According to HSE06, Fe in an interstitial position (Fe_i) in tetraboron carbide (B4C) (Cm) (remark: a lower state may be missing; less sure for a partly filled d or f shell; the host's gap may be too narrow; this method missed its lab check) has a (+2/+1) CTL above the VBM of 0.50 eV, a (+2/+1) CTL below the CBM of 3.29 eV, a (+1/0) CTL above the VBM of 1.99 eV, a (+1/0) CTL below the CBM of 1.81 eV, a (0/-1) CTL above the VBM of 3.01 eV and a (0/-1) CTL below the CBM of 0.79 eV.
At the r2SCAN+rVV10 level, one Ir atom on free-standing pristine monolayer 1H-WSe2, at 6% biaxial tension (at the transition state for passing through) shows a ΔE_def(sheet) of 4.03 eV.